compound  space group  case  theory  cell volume per atom [Å³/atom]
Co$_{3}$Ni$_{3}$S$_{3}$Sn$_{4}$Te  Cm, No. 8  -0.8% [010] uniaxial strain  PET-OMAD-S (machine-learned potential)  16.0
Ag$_{3}$In$_{3}$Sn$_{2}$  Pmm2, No. 25  -  PBE  24.0